When Cs₂Pt₃S₂Se₂ [Fmm2] (+3% strain applied along the [100] axis) is calculated with PBEsol, the longest Pt bond length in the first coordination shell is 2.466 Å and the average transverse strain is -1.041 %.

We ran RPBE on HfPtSi₄ [Amm2] and found that its D(E) averaged from about 0.2 eV below to about 0.2 eV above EF is 0.472 states/eV per atom.

When GeSi₁₁ [C2] (strained +0.75% in shear between [100] and [010]) is calculated with r2SCAN, the average nearest-neighbor distance is 2.355 Å, the minimum first-shell distance around Ge is 2.392 Å and the longest Ge bond length in the first coordination shell is 2.400 Å.

When AuCuSn₂ [R3̄] (biaxially strained by +2% in the (0001) plane) is calculated with PW91, the cell volume per atom is 22.5 Å³ per atom.

We ran PET-OMat-S+D3(BJ) (machine-learned potential) on AlAs₂Ga₅P₄ [Cm] (remark: without LO-TO splitting) and found that its highest optical phonon frequency at Γ is 425 cm-1.

When Ga5AlAs6 [R3] is calculated with PBE, the incompressibility is 62 GPa.

We ran PBEsol on CuTi [P3m1] and found that its D(E) averaged from about 0.2 eV below to about 0.2 eV above EF is 0.993 states/eV per atom.

We ran PBE+SOC on AlP [F-43m] (on the lattice of AlAs) and found that its theoretical minimum direct band gap is 2.305 eV. Measurements on unstrained AlP (zincblende, F-43m) find a smallest direct gap of 3.62 eV (300 K, excitonic gap, photoluminescence).